Calculated properties

Calculations on the recoil ejection of O from the surface of bare amorphous HfO2 (PKA: outermost O with 2 O–Hf bonds to the surface, E_PKA = 10.46 eV, direction: outward normal, cell: 1.19 nm², temperature: 0 K, one trajectory) with r²SCAN molecular dynamics (remark: a learned potential made the glass) yield a largest force drawing O back toward the surface of 6.02 eV/Å, an O height change z − z_0 at the peak restoring force of 0.89 Å, an ejection angle from the surface normal as the O clears the surface of 26 degrees, a kinetic energy of the outgoing oxygen atom transverse to the surface normal as it comes free of 0.20 eV, an E_kin of the slab at the instant the ejected O clears the surface of 0.18 eV and a greatest atomic displacement in the substrate at the instant the recoiling O escapes of 0.25 Å.